NaAuF4 (I4/mcm), neutral F vacancy, 24-atom cell, from the pure elements
functional: r2SCAN
E_f: 3.2 eV

1T-hafnium(IV) selenide
functional: PBE+D3(BJ)
lattice constant a: 3.722 Å
c-axis length: 6.128 Å
measured: a = 3.75, c = 6.16 Å (X-ray diffraction)